Formula  Space group  System  Theory  Remark  Result
CdHgZnTe3  P1, triclinic  -  DFT-PBEsol  doubtful: the gap is so narrow that the bands may be inverted  hole eff. mass (directional harmonic avg.) 0.071 mₑ
AlCl3  C2/m, monoclinic  two-dimensional (2D) nanosheet, 2 layers  PBE+D3(BJ)  -  hole eff. mass (directional harmonic avg.) 1.853 mₑ
Sn3Se2S4  P-1, triclinic  -  r2SCAN+D3(BJ)-ATM  -  hole eff. mass (directional harmonic avg.) 0.720 mₑ
La2ScAlO6  R-3, rhombohedral  -  DFT-r2SCAN  doubtful  hole eff. mass (directional harmonic avg.) 1.051 mₑ
SrPbHf2Si6O18  P312, trigonal  -  DFT-PBEsol  -  hole eff. mass (directional harmonic avg.) 1.929 mₑ; PbHfSi3O9–SrHfSi3O9 mixing energy (P-6c2 endmembers as reference) -0.120 meV per atom
r-BN  R3m  sheet, 2 layers  r2SCAN+rVV10  -  hole eff. mass (directional harmonic avg.) 1.460 mₑ
Sn2S3Se  Cm, monoclinic  two-dimensional (2D) nanosheet, 2 layers  PBE+D3  doubtful  hole eff. mass (directional harmonic avg.) 0.458 mₑ
WMoSTe3  Imm2, orthorhombic  -  rev-vdW-DF2  -  hole eff. mass (directional harmonic avg.) 0.631 mₑ